NbNi$_{2}$Te$_{2}$Se (P2$_{1}$/m)
functional: r²SCAN+rVV10
mean Bader charge (Ni): -0.05 e
mean Bader charge (Nb): 1.34 e
mean Bader charge (Te): -0.31 e
mean Bader charge (Se): -0.63 e

HgZn2TeO6 (C2/c)
functional: r2SCAN
mean Bader charge (Hg): 1.10 e
mean Bader charge (Zn): 1.36 e
mean Bader charge (Te): 3.41 e
mean Bader charge (O): -1.21 e